Calculated properties

[GGA-PBEsol] SrSnS2 (space group Pm), constrained to the SrGeS2 lattice: mean nearest-neighbor separation = 2.613 Å, mean distance between the tin site and the 3 closest atoms = 2.586 Å
[r2SCAN+D3(BJ)] SiS2F5 (space group C2/m), on the lattice of SiSe2F5: mean nearest-neighbor separation = 1.798 Å, mean distance between the sulfur site and the 4 closest atoms = 2.447 Å
[r²SCAN] Ti6Al2O (space group P-3m1), constrained to the Ti6In2O lattice: mean nearest-neighbor separation = 2.300 Å, mean distance between the aluminum site and the 12 closest atoms = 2.945 Å
[HSE] Ba2InPO6 (space group Fm-3m), (001) biaxial strain, ε_∥ = +2.25%, ε_⊥ = 0: mean nearest-neighbor separation = 2.020 Å, minimum distance from Ba to its nearest neighbors = 2.828 Å, longest center-to-vertex distance in the Ba coordination polyhedron = 2.855 Å
[HSE] BaPb2Te3 (space group P-3m1), on the lattice of BaSn2Te3: mean nearest-neighbor separation = 3.276 Å, mean distance between the lead site and the 6 closest atoms = 3.248 Å
[r²SCAN] InHfF5 (space group Imm2), constrained to the InTiF5 lattice: mean nearest-neighbor separation = 2.049 Å, mean distance between the hafnium site and the 6 closest atoms = 1.967 Å
[r²SCAN] Al2PSb (space group P-4m2), +2% biaxial strain in the (110) plane, other dimensions held: mean nearest-neighbor separation = 2.511 Å, minimum distance from P to its nearest neighbors = 2.464 Å, longest center-to-vertex distance in the P coordination polyhedron = 2.464 Å
[r²SCAN] Ag2InSn3 (space group Fmm2) (remark: doubtful: the k-mesh, or the interpolation on it, may be too coarse): mean nearest-neighbor separation = 2.966 Å, unit cell dimension a = 5.795 Å, unit-cell parameter b = 10.12 Å, c-axis length = 9.576 Å